low-density amorphous structure of InGaZnO₄ at 4.75 grams per cubic centimetre, O atom (bonded to 1 In, 1 Ga and 1 Zn; to 2 In, 1 Ga and 1 Zn without the defect; 2.39 Å from the defect) at an O vacancy (charge +2; the missing O was bonded to 1 In, 1 Ga and 2 Zn; nearest metals Zn at 2.0 Å, Ga at 2.1 Å, Zn at 2.1 Å, In at 2.9 Å and Zn at 3.1 Å); HSE06 on r2SCAN geometries (remark: such values missed their lab check; a learned potential made the glass); quadrupole coupling C_Q of ¹⁷O 5.66 MHz